Simulation summary

lithium tin iodide (Li<sub>2</sub>SnI<sub>4</sub>) (space group R-3m) was studied in r²SCAN+rVV10, where its shear modulus G equals 6 GPa and its Young's modulus E equals 15 GPa.